Calculated properties

1. Tl3InF4 (I4mm): rVV10 reciprocal of the direction-averaged inverse hole effective mass 2.324 m0, maximum phonon frequency at Γ (simulation cell) 256.6 cm-1
2. Ba2AuP (Fm-3m), +0.75% biaxial strain in the (111) plane: HISS+SOC computed Eg (direct) 1.396 eV
3. Ta4Nb2C5N (Cm): r2SCAN average distance between N and its 6 nearest neighbours 2.265 Å, average distance between C and its 6 nearest neighbours 2.261 Å
4. CuY2ScN (P4/mmm): PET-OMAD-S (machine-learned potential) incompressibility 90 GPa
5. HfTi2Ru3Fe3Ge3 (Imm2): SevenNet-0 (machine-learned potential) isotropic aggregate VS 1.534 km/s, θD from elastic constants 217.4 K
6. MgCo2Al3 (P4/mmm): PBEsol cell volume per atom 13.7 Å³/atom
7. WCu2In (P4/mmm): PET-MAD-S 1.6 (machine-learned potential) heat of formation 0.37 eV/atom
8. Ga3BP4 (R3m), +2% uniaxial strain along [0001]: r2SCAN a 3.692 Å, unit-cell parameter c 37.28 Å, ρ_calc 3.892 g/cm^3, average nearest-neighbour interatomic distance 2.218 Å, distance from gallium to the closest atom in its first coordination shell 2.312 Å, longest Ga bond length in the first coordination shell 2.386 Å
9. CsRb3Br3I (Amm2): r2SCAN effective mass of electrons 0.38 m0
10. Zr2VCrGe2 (Immm): r2SCAN+rVV10 (remark: doubtful) magnetic moment 0.10 Bohr magnetons per atom
11. Cd2GeSiAs4 (I-4): PBEsol cell volume per atom 24.3 Å³/atom
12. Pt7Ni2 (P-31m): MEAM (force field) (remark: without LO-TO splitting) ω_max(Γ) 200 cm-1